Calculated properties

ScVNO (P4/mmm), on the lattice of LuVNO | mTASK | largest local magnetic moment (spin contribution): 2.654 μB
monoclinic Mg2Zn4Se5Te (No. 8), (100) plane strained biaxially by -1% | PET-OMAD-S (machine-learned potential) | volume: 24 Å^3/atom
CsAgS3 (C2/c), +2% biaxial strain in the (001) plane, other dimensions held | PBEsol | directional harmonic mean hole mass ⟨1/mh*⟩⁻¹: 1.448 m₀ | strain energy per atom: 2.144 meV/atom | average in-plane stress (σxx + σyy)/2 (tensile > 0): 0.671 GPa
Ba4PtSeI2 (P2/m) | MACE-MPA-0 (machine-learned potential) | isotropic shear modulus μ (Hill approximation): 10.90 GPa | Hill Young's modulus EH: 27.37 GPa | Hill-averaged Poisson ratio: 0.255 | vL (polycrystal): 2.461 km/s | transverse elastic wave velocity in the polycrystal: 1.410 km/s | Debye characteristic temperature from elastic data: 135.5 K